Simulation summary

With PET-OMat-S (machine-learned potential), we obtain for CoBN₂ in P6̄m2, hexagonal (remark: doubtful: it includes the strain energy of another functional's geometry) a formation energy of 0.13 eV per atom.
With AM05, we obtain for Sn₂Ge₃SiN₈ in C2/m, monoclinic (remark: doubtful: it includes the strain energy of another functional's geometry) a formation energy of -0.11 eV per atom.